crystal  symmetry  system  functional  remark  result  observed
Ag2BiO3  Pnn2  -  r2SCAN+rVV10  -  modulus of elasticity in shear 11 GPa; Young's modulus of elasticity 31 GPa  -
GaCd2AgTe2S2  Fmm2, orthorhombic  -  r2SCAN+rVV10  -  mass density 5.46 g/cc; energy above the lowest-energy combination of other phases 61 meV atom⁻¹; cohesive energy (E_coh) 3.02 eV atom⁻¹  -
AuNa2  I4/mcm, tetragonal  -  r²SCAN  -  E_f -0.3 eV atom⁻¹  -
MgAg26F27  Fm-3m, cubic  -  r²SCAN  -  magnetic moment per atom 0.0 μB per atom  -
Fe3CrV4O16  C2  double counting: following, kelvin: 600  PBEsol+DMFT at 600 K  -  proportion of states on the magnetic ions at the poorer edge of the DMFT band gap, defined as 0 if the gap is absent or set by a broad band 1 %  -
B1 MgTe  -  -  HSEsol  -  theoretical band-gap energy 1.1 eV  MgTe (zincblende, F-43m): band gap = 3.4 eV (direct, low temperature)
W2NdKO8  C2/m, monoclinic  neutral W vacancy  r²SCAN  4f moments left out  change in total cell magnetization due to one vacancy 0.00 Bohr magnetons  -
V5NbC3  C2/m, monoclinic  -  r2SCAN+rVV10  -  atomic volume 12 Å³ per atom  -
PbCo16Ti7Ge8  Fm-3m, cubic  -  r²SCAN  -  E_f -0.4 eV atom⁻¹  -
Y2AsTe (10-14) surface  R-3m, rhombohedral  -  r²SCAN  -  molecular H2 adsorption energy (DFT, r2SCAN) -0.18 eV  -
BiY3S6  P21/m, monoclinic  -  r2SCAN+rVV10  -  atomic volume 22 Å³ per atom  -
Cd2SnGeN4  Pmn21  -  HSE  -  theoretical band-gap energy 1.0 eV  -